- (110) rock-salt PbSe surface (space group Fm3̄m, no. 225), 8.6 Å film: DFT (PBEsol) electron affinity χ 3.7 eV [experiment: PbSe (Fm-3m): electron affinity = 4.2 eV]
- (001) cubic ReSTe surface (space group F4̄3m, no. 216), 15.3 Å film: SCAN calculated band gap 0.0 eV